DFT results

formula, space group, system, theory, "distance from the As atom to its nearest neighbour, Se (charge +1) [Å]", displacement of the As atom from the lattice site (charge +1) [Å], "distance from the As atom to its nearest neighbour, Se (charge 0) [Å]", displacement of the As atom from the lattice site (charge 0) [Å], "distance from the As atom to its nearest neighbour, Se (charge -1) [Å]", displacement of the As atom from the lattice site (charge -1) [Å]
cristobalite-like GeSe2, "I-42d, no. 122", As on the Ge site (As_Ge), DFT-HSE06, 2.34, 0.01, 2.40, 0.18, 2.43, 0.46
2H-MoSe2, "P6_3/mmc, no. 194", As on the Mo site (As_Mo), DD-RSH-CAM, 2.48, 0.70, 2.46, 0.61, 2.49, 0.57